compound	space group	case	method	remark	result
hexagonal Sn3CuAu2 (11-20) surface	P6_322	slab thickness = 7.4 Å	r2SCAN meta-GGA	doubtful	electronic density of states near the Fermi level (within about 0.2 eV) 0.568 states/eV per atom
triclinic BiK3O4 (110) surface	P-1	slab thickness = 7.6 Å	r2SCAN meta-GGA	-	VBM depth below vacuum 4.50 eV